compound & symmetry & theory & result \\
\hline
Ag2 Br2 Hg1 Se1 & Cmc2$_1$, #36 & HSE06 & computed min. direct gap 2.46 eV; computed band gap including spin-orbit coupling 2.06 eV; computed SOC-corrected minimum direct gap 2.41 eV \\
Cu3ScO6 & Cmmm & HSE06 & computed min. direct gap 1.81 eV \\
Ba3Cr2NpO9 & P-3m1 & r2SCAN+U & computed min. direct gap 1.66 eV; computed band gap including spin-orbit coupling 1.45 eV \\
Fe1 O6 Sb1 Y1 & P312, #149 & HSE06 & computed min. direct gap 1.88 eV; computed band gap including spin-orbit coupling 1.74 eV \\